Simulation summary

Compound & Symmetry & Case & Functional & Remark & IP [eV] \\
\hline
Pb$_3$SeSn$_2$Te$_4$ & I4/mmm, no. 139 & (1 1 0) face, 12.6 Å film & r2SCAN & - & 4.29 \\
CdCo$_2$F$_6$ & P$\bar{3}$1m, no. 162 & (10$\bar{1}$0) face, 13.4 Å film & HSE06 & - & 7.15 \\
O$_6$S$_2$Sr & R3, no. 146 & two-dimensional (2D) nanosheet, 4 layers & r2SCAN & - & 8.31 \\
In2ZrF6 & C2/m & (010) surface, 15.5 Å film & HSE12s & - & 7.07 \\
AgBi$_2$ClS$_3$ & P2$_1$/m, no. 11 & (0 1 0) face, 9.9 Å film & LDA & - & 5.32 \\
beta-MoO$_4$Zn & - & (0 0 1) face, 4.9 Å film & r2SCAN+rVV10 & - & 8.14 \\
NaO$_2$ & Pa$\bar{3}$, no. 205 & (0 0 1) face, 10.9 Å film & r2SCAN & - & 4.26 \\
LiSrBi & Pnma & (100) surface, 12.1 Å film & HSEsol & - & 4.02 \\
TiS2I2 & - & V substituting for Ti in a sheet, 1 in 8 & HISS & - & 6.72 \\
Fe$_2$O$_3$ & - & film with its surfaces parallel to the (100) planes, about 10 Å thick, with V for the outermost Fe & r2SCAN & doubtful & 4.85 \\
Cl$_6$Cs$_2$MnTl & Fm$\bar{3}$m, no. 225 & (1 1 0) face, 7.5 Å film & HSE06 & - & 6.89 \\
CaO$_6$Ru$_2$ & P$\bar{3}$1m, no. 162 & (11$\bar{2}$0) face, 10.4 Å film & SCAN+rVV10 & - & 5.43 \\
Bi$_2$Sb$_2$Sc$_2$Te$_9$ & Cm, no. 8 & two-dimensional (2D) nanosheet, 2 layers & vdW-DF-cx & - & 4.99 \\
ZrTi3Se8 & - & sheet & HSE06 & - & 5.57 \\
ordered SnS$_{0.25}$Se$_{1.75}$ & - & two-dimensional (2D) nanosheet & r2SCAN+rVV10 & doubtful & 6.31 \\
CsTiTe2 & C2/c & (001) surface, 8.8 Å film & r2SCAN & - & 4.52 \\